First-principles data

We ran HSE06+D3(BJ) on an S vacancy with added 2 H near the interface of amorphous HfO2 on monolayer WS2 (1.5 Å into the monolayer WS2 from interface 1) (remark: one site in one model; the passivant doesn't stay bonded at the defect; its depth differs with its charge; this method missed its lab check) and found that its isotropic W-183 hyperfine coupling of the atom with the most spin (charge state +1) is -8.8 MHz.